Computed values

According to rev-vdW-DF2, the band of the Si-H stretch of SiH bonded to three Si (2 modes per cell) at the reacting site after the step Si-H* + Si(nPr)Cl3 → Si-Si(nPr)Cl2* + HCl on 2×1-reconstructed (100) face of silicon with one hydrogen atom chemisorbed on every dimer atom (lateral cell size 1.2 nm²) (remark: the product may have lower forms) has a mean length of the stretching bonds of 1.502 Å.
At the rev-vdW-DF2 level, the band of the antisymmetric Si-O stretch of O bonded to two Si (the higher in wavenumber of 2 such; one mode per cell) at the reacting site after the step O-H* + O-SiH3* → (O)2SiH2* + H2 (earlier: SiH3(NiPr2) binds at O-H and loses NiPr2 as HNiPr2) on SiO2 (amorphous, surface OH: 4.1 nm⁻²) (lateral cell size 1.5 nm²) (remark: one small patch, and a learned potential made the glass; the product may have lower forms) shows a mean length of the stretching bonds of 1.642 Å.